| Compound | Symmetry | Case | Theory | Remark | Result |
|---|---|---|---|---|---|
| aqueous cleavage of the Si-H bond of Si(CH3)3-H (a cluster model of hydrogen-rich SiC or SiCO) by F⁻ | - | 1 M etchant, 3 more waters treated explicitly, associative channel | ωB97M-V/SMD//B3LYP-D4 | this method missed its lab check | gas-phase electronic part of the Gibbs energy barrier at 25 °C 10.0 kJ/mol; continuum solvation part of the Gibbs energy barrier at 25 °C 42.9 kJ/mol; zero-point part of the Gibbs energy barrier at 25 °C -1.5 kJ/mol; thermal enthalpy part of the Gibbs energy barrier at 25 °C -2.2 kJ/mol; entropic (-TΔS) part of the Gibbs energy barrier at 25 °C 55.3 kJ/mol |
| elemental silicon (Si) | Fd-3m, cubic | ordered alloy formed by replacing 1 out of every 16 Si atoms with N, charge-neutral Si15N cell with R3m symmetry, sheared on the (111) plane in the [11-2] direction, remaining stresses relaxed to zero | r2SCAN meta-GGA | the structure may change to another form before the highest stress; the cell distorts with no load, and only one orientation of that was followed | distance between the Si-Si neighbours that the load stretches most (at 16.6% shear strain) 2.443 Å; distance between the Si-Si neighbours that the load stretches most (at 20.1% shear strain) 2.455 Å; distance between the Si-Si neighbours that the load stretches most (at 23.6% shear strain) 2.467 Å; distance between the Si-Si neighbours that the load stretches most (at 27.1% shear strain) 2.479 Å; distance between the Si-Si neighbours that the load stretches most (at 30.6% shear strain) 2.493 Å; distance between the Si-Si neighbours that the load stretches most (at 34.1% shear strain) 2.507 Å |
| the first transition state in the aqueous cleavage of the Si-Sb bond of SiH2(OH)-SbH2 (a cluster model of antimony-doped silicon) by HF with H3O⁺ | - | 3 further explicit waters, etchant at 1 mol/L, its parts already together, associative path; at this point: Si-F forms and H transfer | ωB97M-V/SMD//B3LYP-D4 | - | Si-Sb Wiberg bond order (bond to the leaving group) 0.98; intrinsic atomic orbital charge on the central Si 0.88 e; intrinsic atomic orbital charge on the leaving Sb 0.18 e; Si-F Wiberg bond order (forming bond) 0.20 |
| In-Zn-O in the amorphous phase (In:Zn at. ratio 1:1) | - | O atom (bonded to 1 In and 3 Zn; 3.10 Å from the defect) at an O vacancy with one H 2.3 Å away (charge -1; as H on metal; the missing O was bonded to 1 In and 3 Zn; the metals nearest to the vacant site are In at 1.5 Å, Zn at 1.7 Å, Zn at 1.9 Å, Zn at 2.4 Å and Zn at 3.4 Å) | LAK on r²SCAN geometries | such values missed their lab check; a learned potential made the glass; it may ionize in a larger cell; metals trap two of the electrons, and in HSE06 such forms are almost never as stable as charge +1 | quadrupole coupling C_Q of ¹⁷O -2.21 MHz |
| Ga-Zn-O in the amorphous phase (Ga:Zn at. ratio 5:1) | - | O atom (bonded to 3 Ga; 3.06 Å from the defect) at an O vacancy holding one H (charge +1; as H on metal; the missing O was bonded to 2 Ga and 1 Zn; nearest metals Ga at 1.7 Å, Zn at 2.0 Å, Ga at 2.5 Å, Ga at 2.8 Å and Ga at 3.2 Å) | r2SCAN meta-GGA | such values missed their lab check; a learned potential made the glass | quadrupole coupling C_Q of ¹⁷O 5.20 MHz; field-gradient asymmetry η 0.20 |
| amorphous InGaZnO4 of low density (5.24 g/cm³) | - | O atom (bonded to 2 In and 1 Zn; 4.00 Å from the defect) at interstitial H (charge +1; as a hydroxyl; nearest metals Ga at 2.4 Å, Ga at 2.6 Å, In at 2.8 Å, In at 3.1 Å and Zn at 3.3 Å) | HSE06 on r²SCAN geometries | such values missed their lab check; a learned potential made the glass; includes a lasting rearrangement of the glass | quadrupole coupling C_Q of ¹⁷O 5.63 MHz |
| tetragonal strontium titanium oxide | I4/mcm, tetragonal | complex of H in an interstitial position and Mg on the Ti site, charge 0, spin 1/2, about C1 symmetry, nucleus: H with 1 O at 0.97 Å, 1 Mg at 2.00 Å and 2 Sr at 2.43 to 2.44 Å, part of the defect, 2.69 Å from the atom with the most spin | PBEsol on HSE06 geometries | this charge is never the stable one; some of the distortion may be the host's own | isotropic ¹H hyperfine coupling a 0.04 MHz; axial ¹H hyperfine coupling b (A∥ = a + 2b) 1.66 MHz; net spin on the atom (in its Voronoi cell) -0.001 electrons |
| atomic Cl adsorbed on Si-terminated TaSi2(10-12) precovered with 7.9 CH3 per nm² | - | 1.53 nm² cell | RPBE//rev-vdW-DF2 | the same calculation in rev-vdW-DF2 missed its lab check on clean surfaces; the surface itself rearranges; the layer has a lower arrangement that the search missed | adsorption energy (negative if bound) -2.90 eV; change in adsorption energy from the clean surface (positive if weaker) 0.21 eV |